Formula	Case	Theory	Remark	Result
(3-aminopropyl)triethoxysilane adsorbed on amorphous SiO2 with 4.1 OH per nm²	coverage 0.69 per nm², intact	r2SCAN+rVV10	one small patch, and a learned potential made the glass; the surface is metastable, as it has a lower form	E_def,surf 0.42 eV; distortion energy of the adsorbate, E_dist,ads 0.13 eV; interaction energy of adsorbate and substrate frozen in their adsorbed geometries -2.38 eV; nonlocal dispersion component of E_ads -0.66 eV
wet-etch step in which aqueous OH⁻ breaks the Sn-O bond of the SnO2 cluster model Sn(OH)3-OSn(OH)3	2 further explicit waters, etchant at 1 mol/L, hydrolysis	ωB97M-V/SMD//B3LYP-D4	this method missed its lab check; includes the metal's uptake of water; the metal may hold too few waters; forms with a further bridge, which can be much lower, were left out	electronic energy of the reactant complex relative to the isolated reactants -220.1 kJ/mol; E_el(TS) − ΣE_el(isolated reactants) for Sn–O cleavage -177.9 kJ/mol; E_el(product complex) − E_el(separated reactants) -183.9 kJ/mol
single Ir adatom on chlorinated monoclinic HfO2(-111), with 2.3 terminal Cl and 6.9 bridging Cl per nm²	including any reaction with the surface	DFT (PBEsol)	the same calculation in r2SCAN+rVV10 missed its lab check; it reacts with the surface, and a lower structure may well be missing	energy released on adsorbing a free atom from vacuum (positive if exothermic) 4.93 eV
Gd-doped layered hexagonal GaN (8.33% of cation sites, layers held flat)	clamped to the wurtzite phase's (0001) plane at -3% biaxial strain, one quasi-random Ga44Gd4N48 cell	r2SCAN+rVV10	-	cell volume per cation 25.76 Å3; ratio of lattice constants c/a 1.925; (σ_xx + σ_yy)/2 with z along the plane normal, tensile positive -11.4 GPa
monoclinic Ga2O3	cobalt substitutional on gallium, in its lowest form at each charge	DD-r2SCAN	the spin is unsure; not checked against measurements	lowest eigenvalue of the elastic dipole tensor in charge state 0 (positive for lattice expansion) -3.8 eV; second-largest principal component of the elastic dipole tensor for charge state 0 (positive if the defect expands the lattice) -3.3 eV; largest principal value of the elastic dipole tensor in charge state 0 (positive for lattice expansion) -3.2 eV
reaction cyclo[CH2CH2CH2CHCHCH]* → chd* + H* on Ru/Si-terminated CsCl-type RuSi(110)	chd: 1,3-cyclohexadiene	RPBE//rev-vdW-DF2	-	transition-state energy relative to the adsorbed reactant 0.91 eV
reactant complex of the gas-phase reaction Hf(N(CH3)2)4 + cyclo[NHSiH2NHSiH2] → Hf(cyclo[NSiH2NHSiH2])(N(CH3)2)3 + HN(CH3)2	singlet; second reactant: a molecular model of a silazane ring of two Si; surface modeled: silicon nitride	r2SCAN-D4//ωB97X-D3(BJ)	not checked against measurements; a structure keeps a stray imaginary mode	enthalpy relative to the separated reactants at 298 K -72.3 kJ/mol
amorphous SiO2 on amorphous InGaZnO4	O atom (bonded to 1 Si at 1.64 Å and 2 In at 2.15 to 2.23 Å; 3.2 Å from the defect's centre; 0.1 Å into the amorphous InGaZnO4 from the interface) at an O vacancy with added N (charge +3; spin moment 2 μB; 0.2 Å into the amorphous InGaZnO4 from the interface) in a stack	r2SCAN ΔSCF on HSE06 geometries	atoms' shifts narrowly missed their lab check; one small model of the interface; the mean of any spin-split line; includes a wider rearrangement of the stack; atoms move off their sites	core-level shift (CLS) of O 1s from its mean binding energy inside the pristine (defect-free) amorphous InGaZnO4 1.60 eV
reaction Ru(cyclo[CH2CHCHCHCHCH])* → Ru* + cyclo[CH2CHCHCHCHCH]* on Ru(0001) precovered with 9.8 O per nm²	1.02 nm² cell	harmonic transition-state theory on RPBE//rev-vdW-DF2	the layer rearranges into a higher form than its reference, and a lower one may exist; an adsorbed state may be short-lived; the barrier may be too high, as the path starts above the reactants' lowest state; DFT didn't follow the whole path	common logarithm of the rate constant of the back reaction in s⁻¹ per site, at 300 °C and unit coverages -2.4
interstitial O in a stack of amorphous HfO2 between TiN(001) electrodes	3.2 Å inside the electrode from interface 1, 8.6×10¹³ per cm²	DFT (r2SCAN)	one site in one model; only its sign was checked against measurements	change in electron barrier height, ΔΦ_B,n (positive = higher EWF) -0.01 eV
gaseous TaO2⁻	singlet, anion of: tantalum dioxide	ωB97X-D3(BJ)	-	Hirshfeld charge on Ta 0.04 e; q_Hirshfeld per O atom -0.52 e
amorphous multicomponent oxide with In, Ga and Zn cations in a mole ratio of 4:2:3	O atom (bonded to 2 In and 1 Ga at 1.83 to 2.14 Å), defect-free, quenched sample 4	r2SCAN with semicore states	such values missed their lab check; a learned potential made the glass	¹⁷O QCC (C_Q) 4.89 MHz